First-principles data

crystal, symmetry, system, theory, remark, result
"initially bare Ge(100), with buckled dimers (p(2×2)), then modified (added HCl: 4.7 per nm²)", -, "recoil ejection of H from the surface, kick along the outward normal to the H atom, which has 1 H-Ge bond to the surface and lies 0.50 Å below the highest atom, 1.28 nm² cell at 0 K", r2SCAN+rVV10 on r2SCAN geometries, the same calculation in r2SCAN missed its lab check on differences between elements' cohesive energies, neutral H removal energy at frozen geometry 3.27 eV
surface reaction SiH₂F_ads → SiHF_ads + H_ads on single-crystal Pt(111), -, -, r2SCAN+rVV10//rev-vdW-DF2, the same calculation in rev-vdW-DF2 missed its lab check; the saddle is mainly another motion than the bond's breaking, "forward barrier E_a,fwd, referenced to the adsorbed reactant 0.01 eV"
tetragonal rutile SnO₂, -, "Zn dopant on a Sn site next to a Ta dopant on a Sn site, energetically preferred configuration in each charge state", HSE06 hybrid DFT, not checked against measurements, (1+/0) thermodynamic transition level above the valence band edge 0.44 eV; pressure coefficient of the energy separation from the VBM up to the (+1/0) level -5 meV/GPa; linear pressure coefficient of E_CBM − ε(+1/0) 60 meV/GPa
rutile TiO₂, -, "Rh dopant on a Ti site, μ_tot(q = +2) = 3 μB, μ_tot(q = +1) = 2 μB", HSE06 hybrid DFT, depends on the cell's size; such energies were too low in their lab check, "photon energy of vertical emission on electron capture at charge +2, if radiative 2.17 eV"
antipolar Pbca-Hf₀.₅Zr₀.₅O₂ with 12.5% of the host cations replaced by titanium, -, "on a (111) polar-phase template at -2% epitaxial strain, in its own energetically favored orientation, one Hf₁₄Zr₁₄Ti₄O₆₄ quasirandom configuration", HSE06 on r2SCAN+rVV10 geometries, not checked against measurements, "ΔE_HOMO relative to the polar Pca2_1 film, aligned at the anions -0.13 eV; ΔE_CBM vs polar Pca21 film (anion alignment) -0.14 eV"
Q³ α-cristobalite SiO₂(101) surface (4.9 SiOH nm⁻²), -, "band of the rock of CH2 bonded to C and N (mixed with the rock of CH3 bonded to C; one mode per cell) at the reacting site before the step O-Hf(NEtMe)(OH)2* + H2O → O-Hf(OH)3* + HNEtMe (earlier: Hf(NEtMe)4 binds at O-H and loses NEtMe as HNEtMe, then H2O replaces the grafted group's NEtMe with OH, releasing HNEtMe (twice)), A_cell = 1.6 nm²", DFT (PBEsol), such values missed their lab check in r2SCAN+rVV10, harmonic frequency 762 cm^-1
NH₂ on β-Si₃N₄(0001) with 6.0 H atoms bonded to surface Si and 6.0 NH groups per nm², -, 0.67 intact molecules per nm², RPBE-D3//r2SCAN+rVV10, "not checked against measurements; at best metastable, as a reacted form is lower in r2SCAN+rVV10", "electronic adsorption energy ΔE_ads, exothermic negative -0.33 eV"
β-Ga₂O₃, "C2/m, #12", "S dopant on an O site next to a Fe dopant on a Ga site, charge 0, spin 5/2, on the O site with 3 Ga at a mean 1.91 Å and the Ga site with 6 O at a mean 2.00 Å, about C1 symmetry, nucleus: O with 2 Ga at 1.84 Å and 1 Fe at 1.94 Å, 1.94 Å from the atom with the most spin", DD-PBE0 on HSE06 geometries, -, ¹⁷O A_iso -16.2 MHz; ¹⁷O anisotropic HFCC A_aniso (A∥ = A_iso + 2A_aniso) -1.72 MHz; electric quadrupole interaction constant eQV_zz/h of O-17 5.73 MHz; local spin population from Voronoi analysis 0.119 electrons